Computed values

cubic CdTe(110)/rhombohedral AgScO₂(01-12) heterojunction, lattice match 2 / r2SCAN+rVV10 with HSE06 band edges / valence offset (film less substrate) 1.35 eV / conduction offset (film less substrate) -0.877 eV
tetragonal BaSrTi₂O₆(100) [perovskite (110)]/cubic Si(100) heterojunction, lattice match 4 / r2SCAN+rVV10 with HSE06 band edges / valence offset (film less substrate) -2.88 eV / conduction offset (film less substrate) -0.694 eV
half-Heusler NbFeSb(110)/cubic La₂Hf₂O₇(110) heterojunction / r2SCAN+rVV10 with HSE06 band edges / valence offset (film less substrate) 3.12 eV / conduction offset (film less substrate) -1.53 eV
cubic GaSb(110)/P-AuBr(001) heterojunction / r2SCAN+rVV10 with HSE06 band edges / valence offset (film less substrate) 1.37 eV / conduction offset (film less substrate) -0.514 eV
cubic SiGe(110)/orthorhombic Gd₃NbO₇(100) heterojunction / r2SCAN+rVV10 with HSE06 band edges (remark: 4f levels left out) / valence offset (film less substrate) 3.74 eV / conduction offset (film less substrate) 0.490 eV
cubic SrSe(100)/tetragonal SrS₂(001) heterojunction / r2SCAN+rVV10 with HSE06 band edges / valence offset (film less substrate) 1.35 eV / conduction offset (film less substrate) 1.92 eV
cubic C(100)/cubic Lu₂Ti₂O₇(100) heterojunction / r2SCAN+rVV10 with HSE06 band edges / valence offset (film less substrate) 0.815 eV / conduction offset (film less substrate) 1.85 eV
trigonal SrMg₂Sb₂(0001)/tetragonal ZnSnP₂(110) heterojunction / r2SCAN+rVV10 with HSE06 band edges / valence offset (film less substrate) 0.332 eV / conduction offset (film less substrate) -0.0898 eV
SiO₂(110) (I-42d)/cubic HfO₂(110) heterojunction, lattice match 2 / r2SCAN+rVV10 with HSE06 band edges / valence offset (film less substrate) -1.45 eV / conduction offset (film less substrate) 0.944 eV
Amm2 BaTiO3(100) on Fmmm Rb2P3(011) / r2SCAN+rVV10 with HSE06 band edges / valence offset (film less substrate) -3.29 eV / conduction offset (film less substrate) -1.13 eV
tetragonal InGaAs₂(001) [zincblende (100)]/hexagonal Sc₂O₂S(0001) heterojunction / r2SCAN+rVV10 with HSE06 band edges / valence offset (film less substrate) 1.86 eV / conduction offset (film less substrate) -0.819 eV
tetragonal Zn₃P₂(100)/cubic MgSe(100) heterojunction, lattice match 2 / r2SCAN+rVV10 with HSE06 band edges / valence offset (film less substrate) 1.40 eV / conduction offset (film less substrate) 0.0383 eV
P-31m InSiTe3(0001) on P21/c Ba2TiO4(010) / r2SCAN+rVV10 with HSE06 band edges / valence offset (film less substrate) 0.420 eV / conduction offset (film less substrate) -4.47 eV
defect chalcopyrite ZnAl₂Te₄(100)/orthorhombic Zn₂SnO₄(001) [spinel (100)] heterojunction / r2SCAN+rVV10 with HSE06 band edges / valence offset (film less substrate) 1.09 eV / conduction offset (film less substrate) 0.469 eV
P-62m SrP(10-10) on C2/c BiVO4(11-1) / r2SCAN+rVV10 with HSE06 band edges / valence offset (film less substrate) 2.20 eV / conduction offset (film less substrate) 0.199 eV
hexagonal CaAgP(10-10)/cubic CuI(111)A heterojunction / r2SCAN+rVV10 with HSE06 band edges / valence offset (film less substrate) 0.960 eV / conduction offset (film less substrate) -1.45 eV